Simulation summary

compound  symmetry  system  theory  remark  average DOS within approximately ±0.4 eV of the Fermi level [states/eV per atom]
tetragonal CaPtGa$_6$  P4/mmm  Co$_{\mathrm{Pt}}$, on 1 of 4 sublattice sites  r²SCAN+SOC  -  0.285
rhombohedral Y$_2$Co$_3$Ge  R$\bar{3}$m  Sc$_{\mathrm{Y}}$, on 1 of 8 sublattice sites  GGA-PBEsol  -  1.100
monoclinic Mg$_2$PdAu$_6$  C2/m  Pb$_{\mathrm{Mg}}$, on 1 of 8 sublattice sites  r²SCAN  -  0.280
CuGeAsS  R3m  Ga substituting for Ge, 1 in 13  AM05  -  0.159
hexagonal Zr$_3$Nb$_2$Sn$_3$  P6$_3$/mcm  -  LDA  -  0.731
tetragonal Zr$_4$RhGa  I422  V$_{\mathrm{Rh}}$[0], supercell size: 24 atoms  TM  -  1.075
hexagonal ScCu$_2$Al$_3$  P6/mmm  -  WC  -  0.312
orthorhombic Mn$_2$Al  Fmmm  -  GGA-PBEsol  doubtful: it relaxed to a cell whose proportions differ from the given one's by over 8%  0.801